{"formula": "freestanding (110)-oriented rutile TiO₂ (P42/mnm) film 4 cation layers thick", "case": "+2% in-plane biaxial strain, unpassivated", "xc": "r²SCAN on r²SCAN+rVV10 geometries", "remark": "not checked against measurements; these methods wrongly put other TiO2 phases below rutile", "energy relative to the bulk rutile (P42/mnm) phase without strain [meV per cation]": 232.0, "energy of the equally strained crystal that it was cut from relative to the bulk rutile (P42/mnm) phase without strain [meV per cation]": 39.5}